We ran r2SCAN on an In atom (bonded to 6 O; to 5 O without the defect; 3.97 Å from the defect) at an O vacancy (charge +2; the missing O was bonded to 2 In and 1 Ga; nearest metals Ga at 2.1 Å, In at 2.3 Å, In at 3.2 Å, In at 3.2 Å and Zn at 4.0 Å) in low-density a-InGaZnO4 model with ρ = 4.75 g·cm⁻³ (remark: such values missed their lab check, which had only other elements; a learned potential made the glass; includes a lasting rearrangement of the glass; the sign means little, as η is near 1) and found that its quadrupole coupling C_Q of ¹¹⁵In is -247 MHz and its field-gradient asymmetry η is 0.99.

When AlSb:Si (F-43m, [Si] = 1.1×10²¹ cm⁻³, 6.25% of the Al sublattice) (neutral dopants in a periodic supercell, lattice constants fixed at the undoped r2SCAN+rVV10 values, without SOC) is calculated with r2SCAN (remark: not checked against measurements; its carriers are neither clearly free nor bound), the energy of the conduction valley at L relative to the band edge (undoped host) is 0.229 eV and the energy of the conduction valley at Γ relative to the band edge (undoped host) is 0.626 eV.

We ran PBEsol on HSE06 geometries on a Se–vacancy defect pair (Se_{P}–Va_{P}) in zinc blende InP [F-43m, No. 216] (charge +1, spin 1/2, about C1 symmetry, nucleus: P with 4 In at 2.54 to 2.57 Å, 6.46 Å from the atom with the most spin) (remark: this charge is never the stable one) and found that its net spin on the atom (in its Voronoi cell) is 0.056 electrons.

We ran LC-ωPBE-D3(BJ)/SMD//B3LYP-D4 on the aqueous cleavage of the Si-Ge bond of SiH-Ge at a corner of a ten-atom cage cut from silicon and capped with H, as on a (111) face, with Si elsewhere (a cluster model of SiGe) by HF2⁻ (1 M etchant, 3 more waters treated explicitly, associative channel) (remark: this method missed its lab check; no saddle was found, so a constrained structure stands in for it) and found that its Gibbs energy of the second transition state relative to the separated reactants (Si-Ge breaks, 25 °C) is 118.5 kJ/mol.

We ran r2SCAN on r2SCAN+rVV10 geometries on a surface Ir atom (bonded to 9 Ir, and to N of the adsorbate; 0.1 Å above the adsorbate-free surface's top heavy atom) beside intact adsorbed MeNH2 on bare Ir(111) surface (areal coverage of 0.98 per square nanometer) and found that its Bader charge of Ir (ground state) is 0.12 e and its Bader charge of Ir (with the core hole, counting its charge) is -0.04 e.

We ran PBEsol on HSE06 geometries on a Sc–H defect pair (Sc_{Al}–H_{i}) in wurtzite AlN (charge 0, spin 1/2, about Cs symmetry, nucleus: Sc with 1 H at 2.03 Å and 4 N at 2.05 to 2.11 Å, part of the defect, 2.03 Å from the atom with the most spin) (remark: transition-metal guests' couplings missed their lab check; this charge is never the stable one) and found that its isotropic ⁴⁵Sc hyperfine coupling a is -7.36 MHz and its axial ⁴⁵Sc hyperfine coupling b (A∥ = a + 2b) is 13.0 MHz.

When the reaction Cu(hfac)(cod)(g) + 4 O2(g) + 5/3 NH3(g) → Cu(s) + cod(g) + 5 CO2(g) + 5/6 N2(g) + 6 HF(g) (cod: 1,5-cyclooctadiene, hfac: hexafluoroacetylacetonate) is calculated with ωB97M(2) with measured sublimation enthalpies (remark: the same calculation in ωB97M-V missed its lab check), the reaction enthalpy at 298 K is -19.08 eV.

We ran HSE06-D3(BJ)//r2SCAN+rVV10 on the etch step COF2(g) → COF (on 1 Ge) + F (on 1 Ge) (COF2 breaking its C-F bond) on clean Ge(100)-p(2×2) with asymmetric dimers (1.28 nm² surface cell) (remark: not checked against measurements; the path starts from an adduct; the saddle covers only a later part of the step) and found that its activation barrier (from the adsorbed state) is 0.40 eV, its transition-state energy (relative to the separated reactants) is 0.06 eV and its overall barrier (largest rise from any state to a later one) is 0.40 eV.

We ran RPBE on rescaled r2SCAN geometries on an unsupported (110) film with a thickness of 1.48 nm, made of OsAl [Pm-3m, No. 221] (7-monolayer film, J ∥ [001], 300 K) (remark: not checked against measurements) and found that its ballistic conductance per width (Fermi level shifted by -0.2 eV) is 22.4 G₀/nm, its ballistic conductance per width (Fermi level shifted by -0.1 eV) is 22.2 G₀/nm, its ballistic conductance per width (Fermi level shifted by +0.1 eV) is 20.8 G₀/nm and its ballistic conductance per width (Fermi level shifted by +0.2 eV) is 19.0 G₀/nm.

When 4H-SiC(000-1) (top C atoms each bonded to one H) after replacing 3.1 H/nm² with Cl (0.98 nm² surface cell) is calculated with rev-vdW-DF2//r2SCAN+rVV10 (remark: on the hexagonally stacked one of this polytype's two terraces; r2SCAN+rVV10 missed its lab check on level shifts), the shift of the vacuum level from the unmodified surface (against the potential deep in the slab) is 1.19 eV.

When cleavage through a sheet of interstitial C in the (111) plane of Rh [Fm-3m] (4.0 C per nm² or 1 per 4 primitive cells of the plane, neutral cell, cut between atomic planes 2.19 Å apart) is calculated with r2SCAN (remark: r2SCAN probably overstates the clean faces' magnetism), the traction (at a rigid opening of 2.2 Å) is 3.85 GPa.

We ran PBEsol on HSE06 geometries on an As–Ca defect pair (As_{N}–Ca_{Ga}) in wurtzite GaN (charge 0, spin 1/2, about C3v symmetry, nucleus: Ga with 4 N at 1.94 to 1.95 Å, 4.52 Å from the atom with the most spin, mean of 6 alike) (remark: the isotropic part lacks core polarization) and found that its isotropic ⁶⁹Ga hyperfine coupling a is -4.81 MHz and its axial ⁶⁹Ga hyperfine coupling b (A∥ = a + 2b) is 1.30 MHz.

When a free-standing α-PbO2-type (Pbcn) GeO2(100) slab with 6 cation layers (Miller indices referred to a 4.3 × 5.3 × 4.8 Å cell, 1 H2O adsorbed per 25 Å² surface cell on each side) is calculated with r2SCAN+rVV10 (remark: not checked against measurements; sensitive to the arrangement of H), the magnitude of the difference between its faces' vacuum levels is 0.00 eV and the change in ionisation energy from the bare film (from the bulk band edge, mean of both faces) is -1.15 eV.

When the vapor-phase oxidative addition (OA) step Ru(C6H6) + CH4 → RuH(C6H6)(CH3) is calculated with ωB97X-D3(BJ), the C-H distance (reacting bond in the second reactant) is 1.10 Å, the C-H Mayer bond order (reacting bond in the second reactant) is 1.00 and the Hirshfeld charge on the C in the second reactant is -0.17 e.

We ran r2SCAN+rVV10 on a polar Pca2_1 Hf0.5Zr0.5O2(001) slab between the Ta faces of two TaN(111) electrodes shorted together (8 cation planes thick, ordered alloy, rock-salt TaN strained to fit the film, abrupt single-domain model, polarization counted from cubic fluorite, with 1/2 F added for each outermost cation at its top interface, at the top electrode) (remark: this method missed its lab check; an electrode reconstructed; includes any change in the interface's bonding) and found that its change in the electron barrier on polarization switching (pointing away from the electrode minus toward it) is 0.57 eV and its effective screening length is 0.045 Å.

When a lone nickel adatom on monolayer MoTe2 (unreacted adsorbed state) is calculated with rev-vdW-DF2 (remark: the same calculation in r2SCAN+rVV10 missed its lab check; an atom lies within the surface; the program warned about an electronic state), the binding energy against the free atom (positive if bound) is 4.02 eV.